Calculated properties

the (011) orthorhombic AgLaSrTe3 surface in Cmcm (top layer Ag, then Te, from the bulk band edges) was studied in r2SCAN+rVV10, where its electron affinity equals 4.26 eV.
Within HSE06, the (110) surface of Ag2GaBS4 in I-4 (ending in S over AgGa, from the bulk band edges) is found to have an electron affinity of 3.54 eV.